Computed values

orthorhombic Cs2Li4Br3Cl3 (I222, No. 23) | DFT-PBEsol | arithmetic mean of the Voigt and Reuss shear moduli: 9.18 GPa | polycrystalline Young's modulus (Hill): 23.95 GPa | maximum phonon frequency at Γ (simulation cell): 383.4 cm-1 | energy of mixing ΔE_mix (reference states: CsLi2Br3 and CsLi2Cl3, both in space group P-4m2): 3.790 meV/atom | Poisson's ratio (Voigt–Reuss–Hill average): 0.304 | longitudinal wave velocity of the polycrystalline aggregate: 3.140 km/s